First-principles data

Formula; Space group; System; Method; Remark; Result; lab value
TiV2MoO6; No. 146; -; r2SCAN meta-GGA; doubtful; average volume per atom 10.4 Å^3/atom; -
WSi5C6; P3m1; -; PET-OMAD-S (machine-learned potential); -; average volume per atom 10.7 Å^3/atom; -
Mg4PtCuGe2; No. 187; -; PET-OMat-S (machine-learned potential); -; compression modulus 72 GPa; -
half-Heusler NbRuSb; F-43m; -3.6% biaxial strain in the (001) plane, other dimensions held; DFT (PBEsol); -; "strain energy 72.94 meV/atom; direction-averaged in-plane stress σ_ip (positive for tension) -18.09 GPa"; -
Hf3S4Te2; No. 12; +2% biaxial strain in the (100) plane; r²SCAN+D3(BJ); -; softest optical mode frequency at q = 0 (negative if unstable) 48.73 cm-1; -
Cu6As2O6SeS; No. 146; -; DFT (PBEsol); -; softest optical mode frequency at q = 0 (negative if unstable) -51.72 cm-1; -
SrCaAu2P2; No. 164; -; PET-MAD-S 1.6 (machine-learned potential); -; average volume per atom 22.0 Å^3/atom; -
Er2AsO2; No. 139; -; HSE06 hybrid DFT; -; magnetic moment 1.19 μB per atom; -
MgZnLa4N4; No. 65; -; WC; -; near-Fermi-level density of states (DOS, window half-width ≈ 0.4 eV) 0.339 states/eV per atom; -
Na2SnZrSe3S; No. 6; -; HSE06 hybrid DFT; -; formation energy from the elements -1.21 eV/atom; -
beta-silicon nitride; No. 176; +1% biaxial strain in the (0001) plane; HSE06+BSE; -; "lowest direct exciton binding energy 0.429 eV; n(589 nm) with excitonic effects 2.061"; "unstrained Si3N4 (β, P63/m): refractive index 2.05 (at 589 nm, least principal value); unstrained Si3N4 (γ, spinel, Fd-3m): exciton binding energy 0.65 eV (approximate)"
Ti3Mo5; No. 38; -; PET-OMat-S (machine-learned potential); -; formation energy from the elements -0.09 eV/atom; -
Ba2NI; R-3m; -; r2SCAN meta-GGA; without LO-TO splitting; ω_max(Γ) 333 cm-1; -
CdZn3Se2STe; No. 8; -; DFT (PBEsol); -; computed energy gap 0.80 eV; -
BaTiF6 (barium hexafluorotitanate); No. 67; -; HSE06 hybrid DFT; -; "ρ 4.451 g cm⁻³; average nearest-neighbor distance 2.033 Å; unit cell dimension a 7.505 Å; b-axis lattice constant 11.00 Å; unit-cell parameter c 5.407 Å; mean Ti-site bond distance (CN = 8) 2.026 Å"; -
SrAuSb; No. 187; -1.6% uniaxial strain along [11-20]; PBEsol+D3(BJ); -; near-Fermi-level density of states (DOS, window half-width ≈ 0.2 eV) 0.213 states/eV per atom; -
K4PdPtH4; No. 65; -; optB88-vdW; -; conduction-band effective mass 0.34 m_e; -
CuSnBi; No. 216; at 1.5 GPa; DFT (PBEsol); -; average volume per atom 23.2 Å^3/atom; -
SrHOI; P63mc; at 1.5 GPa; GW (G₀W₀@r²SCAN); -; computed min. direct gap 5.982 eV; -
BeZnS2; No. 31; -; HSE06 hybrid DFT; -; computed min. direct gap 3.909 eV; -
LaYO2; No. 166; at 1.5 GPa; DFT (PBEsol); -; softest optical mode frequency at q = 0 (negative if unstable) 93.26 cm-1; -
orthorhombic calcium fluoride; -; -; MS-PBEl; -; E − E_fluorite 55.51 meV/atom; -
LuBrI2; No. 11; on the lattice of LaBrI2; DFT (PBEsol); without LO-TO splitting; ω_max(Γ) 132 cm-1; -
InGaAs2; Cm; -0.75% biaxial strain in the (001) plane; r2SCAN meta-GGA; -; "maximum distance from In to its first-shell neighbors 2.650 Å; ε_⊥ (normal to the (001) plane) 0.577 %"; -
In2AlAs2Sb; No. 8; -; PBEsol0; -; computed min. direct gap 1.298 eV; -
Sc2HfN2; R-3m; -; HSE06 hybrid DFT; doubtful: it includes the strain energy of another functional's geometry; formation energy from the elements -1.59 eV/atom; -
Ag2CdI4 (silver cadmium iodide); No. 121; -; r²SCAN+D4; -; ε(0) 6.4; -
K2NbRuO6; No. 225; -; TM; -; average volume per atom 12.3 Å^3/atom; -
In3GaSe6; No. 146; -; DFT (PBEsol); -; formation energy from the elements -0.45 eV/atom; -
Ti2GaSb3; No. 115; -; PET-OMAD-S (machine-learned potential); -; "elastic constant C44 68.74 GPa; VRH Poisson's ratio 0.224; polycrystalline longitudinal sound velocity 4.973 km/s; polycrystalline shear wave velocity 2.967 km/s; Debye temperature from elastic constants 361.7 K"; -
Cs2MgI2Cl2; I4/mmm; -; EV93; doubtful; hole effective mass (harmonic mean over directions) 1.277 m_e; -
BaGeP2Se8; No. 12; -; AM05; -; computed energy gap 0.00 eV; -